{"formula": "RuCs2F2I3Br", "sg": "Fmm2, no. 42", "xc": "r2SCAN meta-GGA", "formation energy [eV per atom]": -1.59}
{"formula": "MgCd4Se5", "sg": "Cm", "case": "(010) surface, 4.3 Å film", "xc": "vdW-DF-cx", "remark": "doubtful: it includes the strain energy of another functional's geometry", "surface energy [J/m²]": 0.44}
{"formula": "TiKS2", "sg": "R3m, no. 160", "case": "(11-20) facet, 7.1-Å-thick slab", "xc": "r²SCAN+D3(BJ)", "surface energy [J/m²]": 0.53}
{"formula": "AlRu3NbTi", "sg": "Amm2, no. 38", "case": "(010) facet, 8.6-Å-thick slab", "xc": "PET-MAD-S 1.6 (machine-learned potential)", "surface energy [J/m²]": 2.63}
{"formula": "YNb2Ru3", "sg": "P4/mmm", "case": "neutral Ru-on-Nb antisite, 24-atom cell, from the pure elements", "xc": "HSE06 hybrid DFT", "remark": "doubtful: it includes the strain energy of another functional's geometry", "formation energy [eV]": 2.30}
{"formula": "Sn3Ge5Si6", "sg": "P1, no. 1", "case": "lead-for-tin substitution (next to 1 Ge, 1 Si and 2 Sn), 1/6 substitution", "xc": "r2SCAN meta-GGA", "lattice constant a [Å]": 4.058, "lattice constant b [Å]": 7.052, "lattice constant c [Å]": 12.25, "mean distance from the doped site to its 4 nearest neighbours [Å]": 2.710, "change in volume per atom [%]": 0.486}
{"formula": "TiO2-II", "sg": "Pbcn", "case": "(110) surface, 10.5 Å film", "xc": "vdW-DF3-opt1", "electron affinity [eV]": 4.76, "measured": "TiO2 (phase not stated): electron affinity = 4.8 eV (single crystal, (110) face, derived from measured work function minus bulk Fermi level depth, UPS and conductivity)"}
{"formula": "Ni2YLa2B2N3", "sg": "I4/mmm, no. 139", "case": "(100) facet, 5.5-Å-thick slab", "xc": "HISS", "remark": "doubtful", "density of states within about 0.2 eV of the Fermi level [states/eV per atom]": 0.340}